Simulation summary

compound, case, theory, net restoring force F acting on the recoiling H3O at 6.37 fs [eV/Å], net restoring force F acting on the recoiling H3O at 12.84 fs [eV/Å], net restoring force F acting on the recoiling H3O at 19.56 fs [eV/Å], net restoring force F acting on the recoiling H3O at 25.76 fs [eV/Å], net restoring force F acting on the recoiling H3O at 33.71 fs [eV/Å], net restoring force F acting on the recoiling H3O at 40.41 fs [eV/Å]
"α-quartz SiO2(0001) with 9.7 geminal silanols per nm², then modified (added HCl: 4.2 per nm²)", "recoil ejection of H3O from the surface, kick along the outward normal to the group H3O as a whole, which has no covalent bonds to the surface and whose O is outermost, 1.44 nm² cell at 0 K, one trajectory after a recoil of 7.099 eV", r2SCAN molecular dynamics, 0.93, 1.37, 1.34, 1.13, 0.90, 0.76